{"formula": "monoclinic ordered In0.5Ga0.5P0.75As0.25", "sg": "Pm", "xc": "r2SCAN+D3(BJ)", "atomic volume [Å3/atom]": 23}
{"formula": "triclinic PtCrF6", "sg": "P-1", "case": "treated as non-magnetic", "xc": "PBEsol", "a [Å]": 4.833, "b-axis length [Å]": 5.429, "unit-cell parameter c [Å]": 5.204, "mass per unit volume [g/cm3]": 5.321, "mean NN distance [Å]": 1.840}